Simulation summary

With DFT (r2SCAN), we obtain for a (101̄0)-oriented stillwellite-type calcium borophosphate surface (terminated by O (out of CaO), with O, P, Ca (out of CaO) and O beneath, from the bulk band edges) an E_vac − E_VBM of 7.3 eV. With r²SCAN+rVV10, we obtain for a (101)-oriented surface of stibnite (diantimony trisulfide) (S-terminated, with S beneath, from the bulk band edges) an E_vac − E_VBM of 6.1 eV. With hybrid DFT (HSE06), we obtain for a (210)-oriented cubic rubidium nickel trifluoride surface in No. 221 (terminated by 0.5 F (out of RbF), with NiF₁.₅ (out of NiF₂) and RbF beneath, from the bulk band edges) an E_vac − E_VBM of 8.4 eV. With hybrid DFT (HSE06), we obtain for the (010) surface of TlNdP2S7 in P21/c (ending in S over TlS, from the bulk band edges) (remark: 4f levels left out) an E_vac − E_VBM of 6.4 eV. With r²SCAN+rVV10, we obtain for a (101)-oriented C₃H₈Cl₅N₂NaO₂Os surface in No. 2 (H-terminated, with O beneath, from the bulk band edges) an E_vac − E_VBM of 5.7 eV. When ZnS (phase not stated) is measured, the ionisation energy is 7.5 eV. With DFT (r2SCAN), we obtain for a (011̄2)-oriented 15R-zinc monosulfide surface in No. 160 (terminated by half a plane of S, with Zn, S, Zn and S beneath, from the bulk band edges) an E_vac − E_VBM of 6.5 eV. With hybrid DFT (HSE06), we obtain for a (210)-oriented surface of cadmium zinc selenide CdZn₇Se₈ in No. 216 (terminated by Se (out of 3 Se), with Se beneath, from the bulk band edges) an E_vac − E_VBM of 6.7 eV. Calculations on a (010)-oriented surface of indium aluminum nitride InAlN₂ in No. 26 (InN-terminated, with Al beneath, from the bulk band edges) with DFT (r2SCAN) yield an E_vac − E_VBM of 5.5 eV.